Computed values

Crystal	Space group	Theory	Change in cohesive energy on going from DFT to diffusion QMC [eV atom⁻¹]
rhombohedral Be<sub>11</sub>C<sub>4</sub>N<sub>2</sub>	R-3m	diffusion Monte Carlo on cohesion (with LDA's fixed nodes, against r²SCAN+rVV10)	-0.38
orthorhombic TeO<sub>2</sub>	Ama2	diffusion Monte Carlo on cohesion (with LDA's fixed nodes, against r²SCAN+rVV10)	-0.39
monoclinic Cs<sub>4</sub>BSe<sub>2</sub>I<sub>3</sub>	C2/m	diffusion Monte Carlo on cohesion (with LDA's fixed nodes, against r²SCAN)	0.09
tetragonal RbClF<sub>2</sub>	I4/mcm	diffusion Monte Carlo on cohesion (with LDA's fixed nodes, against r²SCAN+rVV10)	-0.21
orthorhombic BrF<sub>5</sub>	Pnma	diffusion Monte Carlo on cohesion (with LDA's fixed nodes, against r²SCAN)	-0.18
HBr phase III	-	diffusion Monte Carlo on cohesion (with LDA's fixed nodes, against r²SCAN+rVV10)	-0.01
tetragonal Be<sub>3</sub>As<sub>2</sub>	P4<sub>2</sub>/nmc	diffusion Monte Carlo on cohesion (with LDA's fixed nodes, against r²SCAN+rVV10)	-0.44
monoclinic H<sub>2</sub>SO<sub>4</sub>	C2/c	diffusion Monte Carlo on cohesion (with LDA's fixed nodes, against r²SCAN+rVV10)	-0.11
beta-ZrNBr	-	diffusion Monte Carlo on cohesion (with LDA's fixed nodes, against r²SCAN+rVV10)	-0.04
orthorhombic BeB<sub>7</sub>	Ima2	diffusion Monte Carlo on cohesion (with LDA's fixed nodes, against r²SCAN)	-0.23
rhombohedral B<sub>6</sub>P	R-3m	diffusion Monte Carlo on cohesion (with LDA's fixed nodes, against r²SCAN+rVV10)	-0.27
BaP2	C2/c	diffusion Monte Carlo on cohesion (with LDA's fixed nodes, against r²SCAN+rVV10)	-0.26
B2O3	Fdd2	diffusion Monte Carlo on cohesion (with LDA's fixed nodes, against r²SCAN)	-0.02
olivine-type BeAl<sub>2</sub>O<sub>4</sub>	-	diffusion Monte Carlo on cohesion (with LDA's fixed nodes, against r²SCAN)	-0.06
KH	Fm-3m	diffusion Monte Carlo on cohesion (with LDA's fixed nodes, against r²SCAN)	0.04
γ-P<sub>3</sub>N<sub>5</sub>	-	diffusion Monte Carlo on cohesion (with LDA's fixed nodes, against r²SCAN)	-0.03